Calculated properties

When the (213) surface of HgGeSb2 (I-42d) is calculated with r2SCAN+rVV10, the surface energy is 0.56 J/m².
We ran r2SCAN on a (011)-oriented surface of Al₃SiCN₃ (Pm) (remark: may be polar) and found that its surface energy is 2.59 J/m².
When a (101)-oriented surface of lutetium bismuth indium oxide LuBi₁₇In₆O₃₆ (P1) is calculated with r2SCAN, the surface energy is 0.42 J/m².
When a (210)-oriented surface of ordered Mg₀.₈Cd₀.₂Te (I4̄) is calculated with r2SCAN, the surface energy is 0.36 J/m².
When a (100)-oriented surface of Ag₁₆Ge₇RuO₂₄ (P1) is calculated with r2SCAN, the surface energy is 0.69 J/m².
When the (101) surface of TlSr8Al11O24Se2 (P-4) is calculated with r2SCAN, the surface energy is 1.05 J/m².
When a (0001)-oriented surface of gray As (R3̄m) is calculated with optB86b-vdW, the surface energy is 0.30 J/m².
When a (110)-oriented surface of L21 Ni₂VGa (no spin) is calculated with r2SCAN, the surface energy is 1.99 J/m².